Within r2SCAN, C2GaIrV4 (No. 187) is found to have a V/N of 12 Å³/atom.
Within HSE06, Li2NiO8W2 (No. 2) is found to have a theoretical direct gap Eg^dir of 4.69 eV and a theoretical Eg (with SOC) of 4.62 eV.
Within r2SCAN, B2O6SnZn (No. 148) is found to have a ΔE(VB1–VB2) of 0.23 eV.
Cl6H2Te (No. 15) was studied in r²SCAN+rVV10 shifted to the HSE06 gap, where its nb(589 nm) equals 2.01, its principal refractive index at 589 nm (11° from a) equals 2.01 and its principal index of refraction at λ = 589 nm with vibration direction 22° from c equals 2.14.
Within r2SCAN, full-Heusler Rh2MnSb (Fm-3m) is found to have a theoretical Eg (with SOC) of 0.00 eV.
AgCoF6In (No. 163) was studied in r²SCAN+U, where its G-modulus equals 14.9 GPa, its elastic modulus (E) equals 40.8 GPa, its negative ratio of transverse to axial strain equals 0.37, its mass density equals 4.97 g/cc, its bulk modulus equals 40.8 GPa and its universal elastic anisotropy (AU) equals 1.5.
PaRb2S6Sc2 (No. 12) was studied in r²SCAN+rVV10, where its magnetic moment at the Pa site equals 0.87 Bohr magnetons.
Within r²SCAN+U+rVV10, Br3MnNa (No. 148) is found to have a bromine electric field gradient (EFG) asymmetry parameter of 0.34, a modulus of the bromine nuclear quadrupole coupling e²Qq/h of 98.3 MHz and a maximum bromine nuclear quadrupole resonance (NQR) frequency of 50.1 MHz.